PET-OMat-S (machine-learned potential) run on Ta4Nb3C7 (#160), +2% biaxial strain parallel to (0001) finished: volume per atom = 11.6 Å³ per atom